Task: estimate the scalar-relativistic ωB97M-V result for the iron–arsenic neutral-atom pair in isolation (most stable electronic state found within the spin-unrestricted approach) (remark: unlike r2SCAN's).
Answer: net number of unpaired spins (1.8 Å apart) 1 and net number of unpaired spins (2 Å apart) 1

Q: What does HSE06 on r2SCAN geometries give for an O atom (bonded to 2 In and 2 Zn; 2.63 Å from the defect) at an O vacancy holding two H (charge 0; as two H on metals; the missing O was bonded to 1 In and 2 Ga; nearest metals Ga at 2.0 Å, Ga at 2.0 Å, In at 2.4 Å, Zn at 2.9 Å and Zn at 3.0 Å) in glassy InGaZnO4 (remark: such values missed their lab check; a learned potential made the glass)?
A: The quadrupole coupling C_Q of ¹⁷O is 1.86 MHz.

Task: estimate the rev-vdW-DF2//r2SCAN+rVV10 result for the reaction [C4H9S]* + MoCp2H2 → H* + [C4H9S]MoH(C5H5)2 (MoCp2H2 = bis(cyclopentadienyl)dihydridomolybdenum) at a full inhibitor layer of butanethiol (bound by BuSH → C4H9S* + ½ H2; 5.6 per nm²), less one molecule per cell, on TiN (100), bare (1.78 nm² supercell) (remark: not checked against measurements; other bonds change too; the reference layer relaxed to a lower form).
Answer: reaction energy (from the separated reactants to the adsorbed products) 1.32 eV and reaction energy (from the separated reactants to the separated products) 2.03 eV

Q: What does r2SCAN-D4//ωB97X-D3(BJ) give for the gas-phase dissociative electron attachment e⁻ + BH(OMe) → BH + OCH3⁻ (remark: not checked against measurements)?
A: The thermochemical threshold energy at 0 K is 3.99 eV.

Q: What does ωB97M-V//ωB97X-D3(BJ) give for the CF2CFO + CF3⁺ product channel in the gas-phase dissociation of C2F5COF⁺ (parent molecule: pentafluoropropionyl fluoride) (remark: not checked against measurements)?
A: The dissociation energy at 0 K is 0.50 eV.

Q: What does DFT-LDA give for GaN (wurtzite), Be content 4.17% and Sn content 4.17% of cation sites (zero stress, single Ga44Be2Sn2N48 SQS, monodomain state) (remark: not checked against measurements)?
A: The piezoelectric constant e33 is 0.82 C/m², the piezoelectric constant e31 is -0.47 C/m², the piezoelectric constant e15 is -0.32 C/m² and the piezoelectric constant e31,f of a clamped film is -0.67 C/m².

Task: estimate the binary-encounter-Bethe (BEB) theory on Hartree-Fock orbitals with an ωB97M-V threshold result for gaseous BF3(OH2) (name: aquatrifluoroboron) (remark: not checked against measurements; its ionization threshold is unsure).
Answer: total electron-impact ionization cross section at 15 eV 0.0355 Å², total electron-impact ionization cross section at 20 eV 0.506 Å², total electron-impact ionization cross section at 30 eV 2.43 Å², total electron-impact ionization cross section at 50 eV 4.73 Å², total electron-impact ionization cross section at 70 eV 5.78 Å² and total electron-impact ionization cross section at 100 eV 6.32 Å²

Task: estimate the ωB97M-V//PBE0-D3(BJ) result for the gas-phase reaction PEtCl2 → PCl2 + Et.
Answer: bond dissociation enthalpy at 298 K 289.6 kJ/mol, Gibbs energy of reaction at 298 K and 1 bar 232 kJ/mol, Gibbs energy of reaction at 500 K and 1 bar 193 kJ/mol and Gibbs energy of reaction at 700 K and 1 bar 154 kJ/mol

Task: estimate the ωB97M-V/SMD//B3LYP-D4 result for the aqueous cleavage of the Si-N bond of Si(NH2)3-N(SiH3)2 (a cluster model of silicon nitride) by NH2O⁻ (3 further explicit waters, etchant at 1 mol/L, associative path) (remark: this method missed its lab check; ωB97M-V's Si-N barriers are far below those from measured etch rates).
Answer: Gibbs energy barrier at 25 °C (largest rise from the reactants or any minimum reached first) 91.0 kJ/mol, log10 of the Eyring rate per bond in s⁻¹ (25 °C, 1 mol/L of etchant) -3.1 and log10 of the second-order Eyring rate constant per bond in L mol⁻¹ s⁻¹ (25 °C, dilute limit) -3.1

Q: What does scalar-relativistic CCSD(T) give for an isolated pair of neutral Li and Cl atoms (lowest electronic state found, head-on collision, by centre-of-mass energy) (remark: not checked against measurements)?
A: The distance of closest approach (at 1 eV) is 1.350 Å, the distance of closest approach (at 3 eV) is 1.285 Å, the distance of closest approach (at 10 eV) is 1.134 Å, the distance of closest approach (at 30 eV) is 0.893 Å, the distance of closest approach (at 100 eV) is 0.594 Å and the distance of closest approach (at 300 eV) is 0.4034 Å.

Task: estimate the RPBE-D3//r2SCAN+rVV10 result for AlCl3 adsorbed on α-cristobalite SiO2(101) with 4.9 Si-H per nm² (coverage 0.61 per nm², intact) (remark: not checked against measurements; counts from the monomer, though the vapour can be largely dimers).
Answer: adsorption energy (negative if bound) -0.79 eV

Task: estimate the HSE06 on r2SCAN+rVV10 geometries result for Pca2_1 ZrO2:(Y,Ce) with 6.25% Y and 3.12% Ce on the cation sublattice and 1.56% charge-compensating V_O on the O sublattice (no applied stress, one quasirandom Zr29Y2CeO63 supercell, single-domain homogeneous reversal by way of the T phase (P4_2/nmc)) (remark: not checked against measurements).
Answer: switching barrier 30.0 meV per formula unit

Task: estimate the rev-vdW-DF2 result for an adlayer of atomic Co on Co/Si-terminated CoSi(100) (1.17 nm² cell) (remark: not checked against measurements; the surface itself rearranges; lies above a mixture of thinner and denser layers in rev-vdW-DF2).
Answer: mean formation energy per adsorbate (5.1 per nm², against Co(s)) 0.74 eV, mean formation energy per adsorbate (7.7 per nm², against Co(s)) 0.69 eV and mean formation energy per adsorbate (10.2 per nm², against Co(s)) 0.62 eV

Task: estimate the CCSD(T)//ωB97X-D3(BJ) result for the gas-phase reaction Si(CH3)3(OCH3) + SiH3NHSiH3 → Si(CH3)3(N(SiH3)2) + CH3OH (second reactant: a molecular model of an imide bridge; surface modeled: silicon nitride) (remark: not checked against measurements).
Answer: reaction enthalpy at 298 K 31.5 kJ/mol

Task: estimate the CCSD(T)//ωB97X-D3(BJ) result for the F⁻ + CoOF⁺ ion-pair channel of gas-phase CoOF2 under electron impact (remark: not checked against measurements; some of this molecule's thresholds have a large triples correction; a ground state's spin is unsure).
Answer: thermochemical threshold energy at 0 K 11.12 eV

Task: estimate the DFT (r2SCAN) result for H_O (one H on an O site) in amorphous Ga2O3 (total charge 0, r(H–Ga)₁ = 1.66 Å, r(H–Ga)₂ = 2.15 Å, r(H···O) = 2.47 Å to the nearest O) (remark: a learned potential made the glass).
Answer: Bader charge of H -0.48 e